DFT results

* monoclinic HfO2, pair made of a Lu dopant on a Hf site and a C dopant on an O site, charge +2, spin 1/2, on the O site with 3 Hf at a mean 2.08 Å, about C1 symmetry, nucleus: Lu with 6 O at 2.13 to 2.28 Å and 1 C at 2.65 Å, part of the defect, 2.65 Å from the atom with the most spin: hybrid DFT (HSE06) N↑ − N↓ in the atom's Voronoi cell 0.000 electrons, d-projected spin magnetization within the atom's PAW sphere -0.001 electrons, f-projected spin magnetization within the atom's PAW sphere 0.001 electrons
* 4H-SiC in P6_3mc, hexagonal, pair made of a C interstitial and a vanadium dopant on a Si site, 4H polytype, charge +2, spin 1/2, on the quasi-cubic site of Si, about Cs symmetry, nucleus: Si with 4 C at 1.87 to 1.90 Å, 4.09 Å from the atom with the most spin, mean of 2 alike: hybrid DFT (HSE06) N↑ − N↓ in the atom's Voronoi cell 0.011 electrons, l = 0 projected spin population in the atom's PAW sphere 0.001 electrons, site-projected net spin of p character (PAW sphere) 0.005 electrons, d-projected spin magnetization within the atom's PAW sphere 0.003 electrons